First-principles data

Calculations on Ca2PbTe3 (P-3m1) with PBEsol yield an elastic constant C13 of 31.61 GPa, an elastic constant C33 of 64.94 GPa, an elastic constant C44 of 35.67 GPa, a Poisson's ratio (Hill average) of 0.256, a longitudinal speed of sound in a polycrystal of 3.584 km/s and a transverse speed of sound in a polycrystal of 2.051 km/s.
With PBEsol, we obtain for rhombohedral Cs$_2$K$_2$BeBi$_2$ (R$\bar{3}$m, #166) an elastic constant C13 of 6.12 GPa, an elastic constant C33 of 29.67 GPa, an elastic constant C44 of 1.06 GPa and a Poisson's ratio (Hill average) of 0.390.
With PBEsol, we obtain for tetragonal InBi (P4/nmm, #129) (remark: doubtful: it relaxed to a cell whose proportions differ from the given one's by over 8%) an elastic constant C13 of 30.65 GPa, an elastic constant C33 of 44.82 GPa, an elastic constant C44 of 31.23 GPa, a Poisson's ratio (Hill average) of 0.292, a longitudinal speed of sound in a polycrystal of 2.709 km/s and a transverse speed of sound in a polycrystal of 1.468 km/s.
With PBEsol, we obtain for tetragonal TaIr$_2$Ga (I4/mmm, #139) an elastic constant C13 of 211.0 GPa, an elastic constant C33 of 453.3 GPa, an elastic constant C44 of 81.36 GPa, a Poisson's ratio (Hill average) of 0.356, a longitudinal speed of sound in a polycrystal of 4.726 km/s and a transverse speed of sound in a polycrystal of 2.232 km/s.
Calculations on tetragonal BeCdSi$_2$As$_4$ (I$\bar{4}$, #82) with PBEsol yield an elastic constant C13 of 54.77 GPa, an elastic constant C33 of 112.9 GPa, an elastic constant C44 of 54.52 GPa, a Poisson's ratio (Hill average) of 0.259, a longitudinal speed of sound in a polycrystal of 5.284 km/s and a transverse speed of sound in a polycrystal of 3.016 km/s.
Calculations on tetragonal CsRbK$_2$OI$_2$ (I4mm, #107) with LDA yield an elastic constant C13 of 7.91 GPa, an elastic constant C33 of 36.56 GPa, an elastic constant C44 of 1.61 GPa and a Poisson's ratio (Hill average) of 0.350.
With PBEsol, we obtain for RbK4AuBi2 (R-3m) an elastic constant C13 of 4.74 GPa, an elastic constant C33 of 36.03 GPa, an elastic constant C44 of 1.12 GPa and a Poisson's ratio (Hill average) of 0.361.
With GFN1-xTB (tight binding), we obtain for WMo2S5Te (P3m1) (remark: doubtful: it relaxed to a cell whose proportions differ from the given one's by over 8%) an elastic constant C13 of 23.13 GPa, an elastic constant C33 of 109.5 GPa, an elastic constant C44 of 17.81 GPa and a Poisson's ratio (Hill average) of 0.252.
Calculations on tetragonal ZrPdIn$_2$ (P4/mmm, #123) with PBEsol yield an elastic constant C13 of 105.0 GPa, an elastic constant C33 of 145.7 GPa, an elastic constant C44 of 78.07 GPa, a Drude plasma energy (mean over directions) of 4.847 eV, a Drude plasma energy (in the basal plane) of 4.738 eV and a Drude plasma energy (along c) of 5.057 eV.
With r2SCAN, we obtain for tetragonal ordered GaP$_{0.4}$As$_{0.4}$Sb$_{0.2}$ (I$\bar{4}$m2, #119) an elastic constant C13 of 50.87 GPa, an elastic constant C33 of 117.5 GPa, an elastic constant C44 of 57.72 GPa, a Poisson's ratio (Hill average) of 0.235, a Vickers hardness (empirical estimate) of 7.134 GPa and a longitudinal speed of sound in a polycrystal of 5.245 km/s.
Calculations on tetragonal Sr$_4$OSe$_3$ (P4/mmm, #123) with PBEsol yield an elastic constant C13 of 17.08 GPa, an elastic constant C33 of 117.0 GPa, an elastic constant C44 of 23.11 GPa, a Poisson's ratio (Hill average) of 0.232, a longitudinal speed of sound in a polycrystal of 4.390 km/s and a transverse speed of sound in a polycrystal of 2.593 km/s.
With PBEsol, we obtain for rhombohedral Ba$_2$AuSi (R3m, #160) an elastic constant C13 of 5.52 GPa, an elastic constant C33 of 27.69 GPa, an elastic constant C44 of 1.74 GPa, a Drude plasma energy (mean over directions) of 2.607 eV, a Drude plasma energy (in the basal plane) of 2.912 eV and a Drude plasma energy (along c) of 1.853 eV.
Calculations on Hf3Zr2S6Se4 (P3m1) with HSE06+D3(BJ) yield an elastic constant C13 of 11.65 GPa, an elastic constant C33 of 56.74 GPa, an elastic constant C44 of 16.74 GPa and a Poisson's ratio (Hill average) of 0.209.
Calculations on MgCdZn3O5 (R3m) with PBEsol yield an elastic constant C13 of 91.74 GPa, an elastic constant C33 of 226.7 GPa, an elastic constant C44 of 23.59 GPa, a Poisson's ratio (Hill average) of 0.384, a longitudinal speed of sound in a polycrystal of 5.602 km/s and a transverse speed of sound in a polycrystal of 2.433 km/s.
Calculations on hexagonal HfSiC$_2$ (P6$_3$mc, #186) with PBEsol yield an elastic constant C13 of 128.1 GPa, an elastic constant C33 of 266.2 GPa, an elastic constant C44 of 28.94 GPa, a Poisson's ratio (Hill average) of 0.356, a longitudinal speed of sound in a polycrystal of 5.804 km/s and a transverse speed of sound in a polycrystal of 2.743 km/s.
Calculations on rhombohedral SrAsH (R3m, #160) with PBEsol+D3 yield an elastic constant C13 of 26.24 GPa, an elastic constant C33 of 61.34 GPa, an elastic constant C44 of 34.14 GPa, a Poisson's ratio (Hill average) of 0.249, a longitudinal speed of sound in a polycrystal of 4.108 km/s and a transverse speed of sound in a polycrystal of 2.373 km/s.
With PBEsol, we obtain for tetragonal TaZnGaSi (I$\bar{4}$m2, #119) an elastic constant C13 of 72.35 GPa, an elastic constant C33 of 259.9 GPa, an elastic constant C44 of 79.07 GPa, a Drude plasma energy (mean over directions) of 4.316 eV, a Drude plasma energy (in the basal plane) of 4.569 eV and a Drude plasma energy (along c) of 3.759 eV.
With HSE06, we obtain for tetragonal Ta$_2$MoIr (P4/mmm, #123) an elastic constant C13 of 180.3 GPa, an elastic constant C33 of 470.6 GPa, an elastic constant C44 of 99.98 GPa, a Poisson's ratio (Hill average) of 0.349, a longitudinal speed of sound in a polycrystal of 4.874 km/s and a transverse speed of sound in a polycrystal of 2.347 km/s.
With PBEsol, we obtain for CoCuAl (P4/nmm) an elastic constant C13 of 142.1 GPa, an elastic constant C33 of 212.9 GPa, an elastic constant C44 of 131.9 GPa, a largest spin moment on one atom of 1.306 μB and a Poisson's ratio (Hill average) of 0.312.
With PBEsol, we obtain for tetragonal RbLiMgSe$_2$ (I$\bar{4}$m2, #119) an elastic constant C13 of 14.31 GPa, an elastic constant C33 of 42.18 GPa, an elastic constant C44 of 8.51 GPa, a Poisson's ratio (Hill average) of 0.271, a longitudinal speed of sound in a polycrystal of 3.514 km/s and a transverse speed of sound in a polycrystal of 1.969 km/s.
Calculations on tetragonal PtPd$_2$Al (P4/mmm, #123) with PBEsol yield an elastic constant C13 of 180.3 GPa, an elastic constant C33 of 280.5 GPa, an elastic constant C44 of 108.0 GPa, a Poisson's ratio (Hill average) of 0.339, a longitudinal speed of sound in a polycrystal of 4.990 km/s and a transverse speed of sound in a polycrystal of 2.463 km/s.
Calculations on tetragonal TaRu$_2$Cu (I$\bar{4}$m2, #119) with PBEsol yield an elastic constant C13 of 206.8 GPa, an elastic constant C33 of 376.4 GPa, an elastic constant C44 of 127.6 GPa, a Drude plasma energy (mean over directions) of 3.885 eV, a Drude plasma energy (in the basal plane) of 4.117 eV and a Drude plasma energy (along c) of 3.372 eV.
With PBEsol, we obtain for rhombohedral ordered Mg$_{0.4}$Zn$_{0.6}$Se$_{0.6}$Te$_{0.4}$ (R3m, #160) an elastic constant C13 of 31.68 GPa, an elastic constant C33 of 91.64 GPa, an elastic constant C44 of 14.37 GPa, a Poisson's ratio (Hill average) of 0.332, a longitudinal speed of sound in a polycrystal of 4.011 km/s and a transverse speed of sound in a polycrystal of 2.010 km/s.
With PBEsol, we obtain for rhombohedral Hf$_2$PtNiGe$_2$ (R3m, #160) an elastic constant C13 of 102.9 GPa, an elastic constant C33 of 275.3 GPa, an elastic constant C44 of 71.58 GPa, a Poisson's ratio (Hill average) of 0.300, a longitudinal speed of sound in a polycrystal of 4.655 km/s and a transverse speed of sound in a polycrystal of 2.490 km/s.